crystal & case & theory & remark & NQCC C_Q for ¹⁷O [MHz] \\
\hline
low-density amorphous structure of InGaZnO₄ at 5.24 grams per cubic centimetre & O atom (bonded to 1 In and 2 Ga; 2.97 Å from the defect) at an O vacancy holding two H (charge +2; as one H on metal and a hydroxyl; the missing O was bonded to 2 Ga and 1 Zn; nearest metals Ga at 1.7 Å, Ga at 1.9 Å, In at 4.0 Å, Ga at 4.0 Å and Zn at 4.2 Å) & HSE06 on r²SCAN geometries & such values missed their lab check; a learned potential made the glass & 5.12 \\